First-principles data

* Mg2Zn5S6Se (R3m, No. 160), Cu incorporated on the Zn sublattice (Cu_Zn) (site 5 of 5), on 1 of 15 sublattice sites: DFT-r2SCAN cell length a 3.883 Å, c-axis lattice parameter 66.93 Å, ⟨dNN⟩ (dopant site, 4-fold coordination) 2.321 Å, relative change in volume per atom -0.427 %
* BiSb3Se4Te2 (Cm, No. 8), two-dimensional structure, 1-layer: r²SCAN+rVV10 VBM depth below vacuum 5.77 eV
* YNbSn (P4/nmm, No. 129), (100) surface, 8.3 Å thick film: DFT-r2SCAN mean NN distance 2.930 Å, z_max − z_min of the slab's atomic positions 6.702 Å, minimum interatomic distance 2.806 Å
* calcium pyrovanadate (C2/m, No. 12): DFT-HSE06 conduction-band effective mass 1.87 m_e
* ScIn3GaN5 (R3m, No. 160): DFT-r2SCAN conduction-band effective mass 0.13 m_e
* Zn2SnSiP4 (I-4, No. 82), Se incorporated on the P sublattice (Se_P), on 1 of 16 sublattice sites: SCAN+rVV10 (remark: doubtful: it includes the strain energy of another functional's geometry) ΔE_sub 0.72 eV
* Al2O3 (C2/c), (001) surface, 11.6 Å film: DFT-PBEsol VBM depth below vacuum 6.35 eV
* La3Cu4Al4 (I-42m, No. 121), Co incorporated on the Cu sublattice (Co_Cu), on 1 of 12 sublattice sites: DFT-HSE06 DOS within ~0.4 eV of EF 0.477 states/eV per atom
* Au7AgSn2Sb2 (C2/m, No. 12), Al incorporated on the Sn sublattice (Al_Sn), on 1 of 8 sublattice sites: DFT-r2SCAN ΔE_sub -0.36 eV
* CoPtNiSi3 (R3m, No. 160), neutral Si monovacancy (V_Si) (next to 1 Co, 3 Ni, 3 Pt and 3 Si), supercell size: 24 atoms: mBEEF DOS within ~0.4 eV of EF 0.477 states/eV per atom
* Cs4RuO4, (010) film, about 13 Å thick (on the ordered crystal's own axes): AM05 magnetic moment per atom 0.22 μ_B/atom
* KCuH2 (C2/m, No. 12), (110) surface, 4.2 Å thick film: DFT-PBEsol conduction band minimum below the vacuum level 1.91 eV
* PtNi6 (R-3, No. 148): PBEsol+DMFT max. long-lived d moment (PM state) 0.331 μ_B, largest equal-time local magnetic moment of any d shell 1.048 μ_B, quasi-particle mass in units of the bare band mass 2.156
* PuSbTe (P4/nmm), (100) surface, 10.7 Å film: DFT-PBEsol mean NN distance 3.032 Å, z_max − z_min of the slab's atomic positions 8.661 Å, minimum interatomic distance 2.993 Å
* Ba5Ca (Amm2, No. 38), (010) surface, 8.5 Å thick film: DFT (LDA) (remark: doubtful) WF 1.05 eV
* V2CrMn (Fm-3m, No. 225), neutral vanadium monovacancy (v_V), supercell size: 32 atoms: DFT-PBEsol DOS within ~0.4 eV of EF 0.875 states/eV per atom
* SrRhCoAs2 (I-4m2, No. 119), (100) surface, 3.9 Å thick film: DFT-HSE06 (remark: doubtful) WF 4.63 eV
* YScCu2O2Se2 (P4mm, No. 99), neutral antisite Cu on the Se sublattice (Cu_Se) (site 2 of 2), 32-atom supercell, referenced to the pure elements: r²SCAN+rVV10 formation enthalpy 3.83 eV
* Sr3In2As4 (C2/m, No. 12), (110) surface, 12.1 Å thick film: DFT-PBEsol surface energy 0.59 J/m²
* Pd3Ag2Sn (P2/m, No. 10), Pt incorporated on the Pd sublattice (Pt_Pd) (next to 6 Ag, 4 Pd and 2 Sn), on 1 of 12 sublattice sites: DFT-HSE06 ΔE_sub 0.25 eV
* CaIr2O6 (P-31m, No. 162), (10-11) surface, 6.6 Å thick film: MVS calculated energy band gap 0.37 eV
* TiNbMo6 (Amm2), neutral Mo vacancy (site 1 of 4), 32-atom cell, from the pure elements: DFT-HSE06 (remark: doubtful: it includes the strain energy of another functional's geometry) formation enthalpy 5.00 eV
* Zr3Ti2N5 (Immm, No. 71), (010) surface, 4.4 Å thick film: DFT-r2SCAN surface energy 1.50 J/m²
* PbBrI (P-62m, No. 189): DFT (LDA) hole conductivity effective mass (directional harmonic mean) 0.660 m_e